DFT results

## ordered Zr₀.₁₂₅Hf₀.₈₇₅Si (Pmmm, No. 47)
DFT (r2SCAN) results
ΔH_f: -0.46 eV per atom

## tetragonal SrHfO₃
PW91 results
remark: doubtful: it includes the strain energy of another functional's geometry
ΔH_f: -3.50 eV per atom
measured: SrHfO3 (Pnma): formation enthalpy = -426.26 kcal/mol (298 K)

## Sn₃S₂Se (P3̄m1, No. 164)
DFT (LDA) results
ΔH_f: -0.49 eV per atom

## MnPdCoNi₅ (Pmm2, No. 25)
PW91 results
density of states within about 0.2 eV of the Fermi energy: 1.222 states/eV per atom
spin polarization P close to the Fermi level: -58.20 %
largest on-site spin moment: 3.380 Bohr magnetons